{"compound": "Na₂O₂·8H₂O", "space_group": "C2/c", "method": "DFT-r2SCAN", "shear modulus of elasticity [GPa]": 12, "Young's modulus of elasticity [GPa]": 31}
{"compound": "LaSSe", "space_group": "P2₁/c", "method": "DFT-r2SCAN", "shear modulus of elasticity [GPa]": 40, "Young's modulus of elasticity [GPa]": 101}
{"compound": "TiMoB (titanium molybdenum boride)", "space_group": "Cmcm", "method": "DFT-r2SCAN", "shear modulus of elasticity [GPa]": 133, "Young's modulus of elasticity [GPa]": 336}
{"compound": "Cd₂Ge₂P₃Sb", "space_group": "C2", "method": "r²SCAN+rVV10", "shear modulus of elasticity [GPa]": 33, "Young's modulus of elasticity [GPa]": 86}
{"compound": "AlCuP₂S₆", "space_group": "P2₁", "method": "r²SCAN+rVV10", "shear modulus of elasticity [GPa]": 24, "Young's modulus of elasticity [GPa]": 59}
{"compound": "Cu₂HgSeSnTe₃", "space_group": "Cm", "method": "r²SCAN+rVV10", "shear modulus of elasticity [GPa]": 20, "Young's modulus of elasticity [GPa]": 54}
{"compound": "LaMgO₆RuSr", "space_group": "Pc", "method": "DFT-r2SCAN", "shear modulus of elasticity [GPa]": 79, "Young's modulus of elasticity [GPa]": 201}
{"compound": "MgTi₁₁O₂₀ (magnesium titanium oxide)", "space_group": "Cm", "method": "r²SCAN+U", "shear modulus of elasticity [GPa]": 67, "Young's modulus of elasticity [GPa]": 177}